We ran PET-MAD (a learned potential) on a Σ5 twist (100) grain boundary in Cu with its roomy atom taken out and S for its tight atom, in a 4-fold cell and found that its segregation energy per defect is 0.119 eV and its excess volume is 0.478 Å.

We ran PET-MAD (a learned potential) on Ir Σ3(111) GB + H (interstitial, site 1) and found that its segregation energy per defect is -0.27 eV, its boundary energy is -0.614 J/m² and its excess volume is 0.547 Å.

When a Σ5(210) Ir GB with Si_i at site 1 is calculated with PET-MAD (a learned potential, grain ang: 18, relaxed ang: 12), the segregation energy per defect is -1.09 eV, the boundary energy is 0.369 J/m² and the excess volume is 0.874 Å.

We ran DFT (r2SCAN) on a Σ7 twist (111) grain boundary in Cu with its roomy atom taken out, in a 2-fold cell and found that its segregation energy per defect is -0.553 eV, its boundary energy is 0.537 J/m², its excess volume is 0.206 Å and its specific resistance is 0.1321 fΩ m².

When the O-decorated Mo Σ5(310) grain boundary (one O atom in each of interstitial voids 1 and 2) is calculated with r2SCAN (relaxing), the segregation energy per defect is -2.01 eV, the excess volume is 1.13 Å and the specific resistance is 1.849 fΩ m².

We ran DFT (r2SCAN) on a Σ3 (111) twin boundary in iridium with phosphorus replacing the host atom at one spacious site per 3 boundary unit cells and found that its segregation energy per defect is -0.295 eV, its boundary energy is -0.0749 J/m² and its excess volume is 0.715 Å.

We ran r2SCAN (relaxing) on the (10-13) ruthenium grain boundary containing a substitutional sulfur impurity at its spacious site and found that its segregation energy per defect is -0.829 eV, its excess volume is 0.820 Å and its specific resistance is 0.5901 fΩ m².

We ran r2SCAN (relaxing) on a Σ9(221) grain boundary in Cu with C in hole 1 and C in hole 2 and C for its roomy atom and found that its segregation energy per defect is -1.40 eV, its boundary energy is -2.63 J/m² and its excess volume is 1.06 Å.

We ran PET-MAD (a learned potential) on the Mo Σ3(110) twist GB co-doped with S and C at interstitial sites 1 and 2, respectively and found that its segregation energy per defect is -0.901 eV, its boundary energy is -0.715 J/m² and its excess volume is 0.710 Å.

We ran DFT (r2SCAN) on the (20-21) ruthenium grain boundary containing an interstitial carbon impurity in cavity 2 and found that its segregation energy per defect is -1.16 eV and its excess volume is 0.278 Å.

We ran PET-MAD (a learned potential) on a Σ11(332) grain boundary in Mo with its roomy atom taken out, in a 2-fold cell and found that its segregation energy per defect is -0.271 eV and its excess volume is 0.378 Å.

We ran PET-MAD (a learned potential) on a Σ3(112) grain boundary in W with Si in hole 1 and found that its segregation energy per defect is -0.657 eV and its excess volume is 1.10 Å.